First-principles data

## BiSbSTeSe (Cm)
rev-vdW-DF2 results
mass density: 6.457 g/cm3
average nearest-neighbour interatomic distance: 2.818 Å
lattice constant a: 19.83 Å
cell length b: 4.155 Å
lattice constant c: 7.168 Å
interaxial angle β in the conventional cell: 97.49 deg